monoclinic SnGe2N4 in P21/m, (100) biaxial strain, ε = -1.5% by MACE-MPA-0 (machine-learned potential) -> strain energy per atom 5.006 meV/atom, mean in-plane stress σ∥ (positive = tensile) -3.808 GPa